{"formula": "Lu2Ge2Te7", "sg": "#12", "xc": "PBEsol", "average DOS within approximately ±0.4 eV of the Fermi level [states/eV per atom]": 0.389}
{"formula": "Fe3CoNi8", "sg": "#65", "case": "+1.5% (001) biaxial strain", "xc": "mBEEF", "average DOS within approximately ±0.4 eV of the Fermi level [states/eV per atom]": 0.536, "DOS spin polarization near EF [%]": -47.43, "maximum spin magnetic moment on a single atom [Bohr magnetons]": 3.116}
{"formula": "Au4Ag3CdIn", "sg": "#2", "case": "P-1 ordering, 67% unlike pairs", "xc": "HSEsol", "average DOS within approximately ±0.4 eV of the Fermi level [states/eV per atom]": 0.235}
{"formula": "Sc2MnPt9", "sg": "#123", "xc": "PBEsol", "average DOS within approximately ±0.4 eV of the Fermi level [states/eV per atom]": 0.699, "DOS spin polarization near EF [%]": 18.04, "maximum spin magnetic moment on a single atom [Bohr magnetons]": 3.764}
{"formula": "ZrPtNi3Pd", "sg": "#160", "xc": "BEEF-vdW", "average DOS within approximately ±0.4 eV of the Fermi level [states/eV per atom]": 1.046}
{"formula": "BaCo2GaAs", "sg": "#67", "case": "non-spin-polarized", "xc": "PBEsol", "average DOS within approximately ±0.4 eV of the Fermi level [states/eV per atom]": 0.736, "E − E(FM start) [meV per Co atom]": 0.65}
{"formula": "Pd3Sn7", "sg": "#229", "xc": "MS2", "average DOS within approximately ±0.4 eV of the Fermi level [states/eV per atom]": 0.516}
{"formula": "LaCoAl4", "sg": "#63", "xc": "LDA", "average DOS within approximately ±0.4 eV of the Fermi level [states/eV per atom]": 0.463}